[DFT (r2SCAN)] ScGaHfO5 [P2/m]: average volume per atom = 12.7 Å³ per atom
[DFT (r2SCAN)] Ru2SiO6 [R-3]: average volume per atom = 11.5 Å³ per atom
[DFT (r2SCAN)] GaGe14As [F-43m]: average volume per atom = 23.0 Å³ per atom
[r2SCAN+rVV10] AgScTe3 [Cmcm], no spin: average volume per atom = 30.9 Å³ per atom
[r2SCAN+rVV10] ZrNSe [P21/m]: average volume per atom = 20.2 Å³ per atom
[r2SCAN+rVV10] NiIrTaTe2 [Pnma]: average volume per atom = 20.6 Å³ per atom
[r2SCAN+rVV10] Co2FeRuS5 [I-4]: average volume per atom = 15.6 Å³ per atom
[DFT (r2SCAN)] Zn2Au2O3 [I41/amd]: average volume per atom = 14.0 Å³ per atom
[DFT (r2SCAN)] Zr2GeN4 [Imma]: average volume per atom = 12.5 Å³ per atom
[DFT (r2SCAN)] InRhTiO5 [P-1]: average volume per atom = 11.4 Å³ per atom
[DFT (r2SCAN)] Ag2GaAlO4 [P2/c]: average volume per atom = 11.5 Å³ per atom
[r2SCAN+rVV10] Te2S [Cm]: average volume per atom = 29.3 Å³ per atom